Calculated properties

HSE06 gives Pt replacing Ge in α-germanium monoselenide (12.5% Pt) a computed largest energy gap near the Fermi level of 0.974 eV and a computed electronic gap between occupied and empty levels of 0.974 eV. In the lab, undoped GeSe (orthorhombic distorted rocksalt, Pnma) shows a band gap of 1.1 eV. HSE06 gives Hf4SiC2 (No. 63) a mean atomic volume of 15 A^3/atom.